First-principles data

r2SCAN meta-GGA predicts that tetragonal AtCs4O5 (I4) has a density of states within about 0.4 eV of the Fermi level of 0.275 states/eV per atom.
DFT-LDA gives hexagonal Rh3Ru4(0001) surface (P63/m) (film thickness 8.5 Å) a density of states within about 0.2 eV of the Fermi level of 1.372 states/eV per atom.
r2SCAN-L predicts that a neutral Ba vacancy (18-fold site) in Ba3Ga5 (P63/mmc) (32-atom cell, Ga-rich) (remark: doubtful: it includes the strain energy of another functional's geometry) has a defect formation energy of -0.17 eV.
r2SCAN+rVV10 predicts that oP10-B4Cr(001) surface (film thickness 5.7 Å) has a work function of 4.75 eV.
DFT (PBEsol) gives C14 Laves phase CaCd2(10-10) surface (film thickness 10.3 Å) a surface energy of 0.78 J/m².
r2SCAN+rVV10 predicts that monoclinic FInO3Se (P21/m) has a mean electron mass of 0.60 electron masses.
r2SCAN meta-GGA gives Ru incorporated on the Zn sublattice (Ru_{Zn}) in stannite Cu2SiTe4Zn (I-42m) (1 in every 5 substituted) a lattice constant a of 5.981 Å, a lattice constant c of 11.84 Å, a mean distance from the doped site to its 4 nearest neighbours of 2.604 Å and a change in volume per atom of -0.393 %.
MACE-MPA-0 (machine-learned potential) predicts that CsRb3Pd2H4 (Amm2) has a volume of 25.0 Å³ per atom.
HSE06 hybrid DFT predicts that the (110) surface of Cs2CrF6 (Fm-3m) (12.6 Å film) has a net moment of 0.22 μB per atom.
DFT (PBEsol) gives the (001) surface of Zr2N (I41/amd) (11.9 Å film) a density of states within about 0.2 eV of the Fermi level of 0.537 states/eV per atom.
r2SCAN meta-GGA predicts that Li incorporated on the Hg sublattice (Li_{Hg}) in orthorhombic CdHgSe4Zn2 (Pmm2) (1 in every 4 substituted) has a lattice constant a of 4.114 Å, a lattice constant b of 8.228 Å, a lattice constant c of 5.983 Å, a mean distance from the doped site to its 4 nearest neighbours of 2.513 Å and a change in volume per atom of -1.775 %.
DFT (PBEsol) gives a neutral Ba self-interstitial (Ba_{i}) in rhombohedral AgBaGaMg (R3m) (periodic cell with 32 atoms) a density of states within about 0.4 eV of the Fermi level of 0.641 states/eV per atom.
r2SCAN+D3(BJ)-ATM gives a neutral Hf antisite on the Sb site (Hf_{Sb}) in hexagonal CuHf5Sb3 (P63/mcm) (periodic cell with 36 atoms) a density of states within about 0.4 eV of the Fermi level of 0.571 states/eV per atom.
MS2 gives hexagonal MgPbSSe(11-20) surface (P-6m2) (film thickness 9.9 Å) (remark: doubtful: it includes the strain energy of another functional's geometry) a surface energy of 0.49 J/m².
HSE06 hybrid DFT predicts that tetragonal CdCu2O4 (I41/a) has a lattice constant a of 5.686 Å and a lattice constant c of 9.269 Å.
r2SCAN meta-GGA predicts that a neutral Bi antisite on the Te site (Bi_{Te}) in monoclinic Bi2GeTeY4 (P2/m) (periodic cell with 32 atoms) has a density of states within about 0.4 eV of the Fermi level of 0.197 states/eV per atom.